Simulation summary

NaCd2InSe4 (space group I-42m) was studied in PET-OMAD-S+D3(BJ) (machine-learned potential), where its c44 equals 12.37 GPa, its Poisson's ratio from the Hill-averaged bulk and shear moduli equals 0.409, its longitudinal sound speed in the polycrystalline material equals 3.344 km/s, its transverse acoustic velocity vT in polycrystalline form equals 1.310 km/s and its θD from the mean sound velocity equals 145.5 K.